Simulation summary

Task: estimate the LDA result for HfZrRh4 in F-43m.
Answer: E_f -0.6 eV/atom

Task: estimate the GAM result for SnSiGe2 in Pmm2, no. 25.
Answer: E_f 0.1 eV/atom

Q: What does r2SCAN give for TiNiGa in I4mm, no. 107?
A: The E_f is -0.4 eV/atom.

Q: What does LDA give for V4NiPd in Cmmm (remark: doubtful: it includes the strain energy of another functional's geometry)?
A: The E_f is -0.1 eV/atom.

Q: What does r2SCAN-L give for Hf5Pd3 in P4/mmm, no. 123?
A: The E_f is -0.5 eV/atom.

Task: estimate the SevenNet-0 (machine-learned potential) result for LiBaBO3 in C2/m.
Answer: E_f -2.6 eV/atom

Task: estimate the PET-OMAD-S (machine-learned potential) result for Ir2AuZn3 in P4/mmm.
Answer: E_f -0.2 eV/atom

Task: estimate the PBEsol result for V6PdSi in Pm-3, no. 200.
Answer: E_f -0.3 eV/atom

Task: estimate the r2SCAN+rVV10 result for LiRbTe in F-43m, no. 216.
Answer: E_f -0.9 eV/atom

Q: What does AM05 give for SrAg2GaSn in I4mm?
A: The E_f is -0.3 eV/atom.

Task: estimate the PBEsol result for Ga4AsSb3 in R3m.
Answer: E_f -0.1 eV/atom

Q: What does PBEsol give for NiCuIn in F-43m, no. 216?
A: The E_f is 0.1 eV/atom.